Crystal & Space group & System & Theory & Remark & Result \\
\hline
Al5 Ga1 Sb6 & P3m1 & Sn-on-Al substitution (site 1 of 5), 1-in-15 replacement & LDA & doubtful & substitution energy E_sub 0.97 eV \\
Al1 B2 N2 P1 & Imm2 & (100) facet, 5.1 Å thick film & r²SCAN & - & CBM depth below vacuum 4.40 eV \\